Computed values

quadruple perovskite BiCu3Mn4O12 | r²SCAN+U | sizes of spin moments (with spin-orbit coupling, Cu) 0.65 μB | sizes of spin moments (with spin-orbit coupling, Mn) 2.91 μB | net spin moment (with spin-orbit coupling) 10.00 μB per formula unit
Rb5O2Cl in I4/mcm | r²SCAN+rVV10 | electron mass (in the ab plane) 0.44 m_e | electron mass (along c) 0.39 m_e
NbPd5 in R32 | DFT (r2SCAN) | nearest neighbours (Pd–Pd) 2.76 Å | nearest neighbours (Nb–Pd) 2.77 Å
Ba3Ir4Zn4 in I-43m | DFT (r2SCAN) | states at the Fermi level 0.045 per eV per atom
NaLi3Ni4F12 in Im-3 | r²SCAN+U | formation energy -2.62 eV/atom
CaPd4Al3 in R-3m | DFT (r2SCAN) | states at the Fermi level per eV per atom of its element (Ca 3d) 0.41 | states at the Fermi level per eV per atom of its element (Pd 4d) 0.19 | states at the Fermi level per eV per atom of its element (Al 3p) 0.36
Cs2UI4Br2 in P-1 | r²SCAN+U | other spins edge below the valence band top 0.29 eV | other spins edge above the conduction band bottom 1.07 eV
Ca2Au3InGe4 in P-4m2 | DFT (r2SCAN) | states at the Fermi level 0.23 per eV per atom
CsYVS4 in P21/m | r²SCAN+rVV10 | site moments (V) 0.84 μB
SrLaIr2Ge4 in Amm2 | DFT (r2SCAN) | elastic constant (C11) 151 GPa | elastic constant (C12) 65.1 GPa | elastic constant (C13) 92.8 GPa | elastic constant (C22) 149 GPa | elastic constant (C23) 66.4 GPa | elastic constant (C33) 186 GPa
C13H15ClN2O in P21 | r²SCAN+rVV10 | elastic constant (C46) 0.4 GPa
Fe4Co in R-3m | r²SCAN + spin-orbit coupling | orbital moments (spins along c, Co) 0.064 μB | orbital moments (spins along a, Co) 0.064 μB
RaMgS2 in Pmmn | r²SCAN+rVV10 | mean Bader basin volume (Ra) 31.1 Å³ | mean Bader basin volume (Mg) 5.9 Å³ | mean Bader basin volume (S) 34.3 Å³
ZnAuO2 in R-3m | DFT (r2SCAN) | reflectance (450 nm) 10 % | reflectance (550 nm) 14 % | reflectance (633 nm) 56 % | reflectance (650 nm) 60 %
LaScTeO6 in P-31c | DFT (r2SCAN) | electrons per atom (filled shells, La 5d) 1.0 | band centre from the valence band top (filled shells, La 5d) -2.42 eV | electrons per atom (filled shells, La 4f) 0.2 | band centre from the valence band top (filled shells, La 4f) -1.32 eV | electrons per atom (filled shells, Sc 3d) 1.1 | band centre from the valence band top (filled shells, Sc 3d) -2.18 eV
La2NiTiS5 in Cmc21 | DFT (r2SCAN) | nearest neighbours (Ni–S) 2.18 Å | nearest neighbours (Ti–S) 2.31 Å | nearest neighbours (La–S) 2.87 Å